Crystal, Case, Theory, Remark, Result
Al segregated at the Σ9 (114)[1-10] symmetric tilt grain boundary in bcc W, "solute swapped for a W atom 2.0 Å from the plane of the boundary, one per 0.85 nm² of boundary area", r²SCAN, this method missed its lab check, segregation energy ΔE_seg from a bulk W substitutional site (negative if bound) -0.14 eV
a single Rh adatom on Rh(111) with a quarter monolayer of N, -, GGA-PBEsol, the added element's arrangement is assumed, minimum adatom–N distance at the TS of the lowest-barrier hop 1.86 angstrom; elevation above the unadsorbed surface's outermost atom at the activated state of the easiest hop 1.02 angstrom; atoms-in-molecules (AIM) charge at the saddle point of the minimum-barrier hop 0.53 e; magnitude of the adatom's Hirshfeld magnetic moment (spin only) at the easiest hop's transition state 0.00 μ_B